Computed values

crystal, case, functional, remark, stable charge across the gap of In0.5Ga0.5As [e]
N_As defect near the interface between Al₂O₃ and As-terminated In₀.₅Ga₀.₅As(001), "3.8 Å into the In0.5Ga0.5As from interface 1, the upper As-terminated (001) face of In0.5Ga0.5As against Al2O3", hybrid DFT (HSE06), one site in one model; shallow levels aren't counted, 0.00